Simulation summary

| Formula | Functional | Remark | Reaction energy at infinite separation of the adsorbed species [eV] |
|---|---|---|---|
| AlCl₂I(ads) → AlClI(ads) + Cl(ads) on Al-terminated D023-ZrAl₃(110) | rev-vdW-DF2 | this method puts whole depositions too far uphill | -0.06 |